Simulation summary

Compound & Symmetry & System & Method & Lowest optical phonon at the zone centre (negative if imaginary) [cm⁻¹] \\
\hline
Ba₂CrO₄ & I4/mmm & with the lattice vectors of Ba₂MoO₄ & r2SCAN & -50.30 \\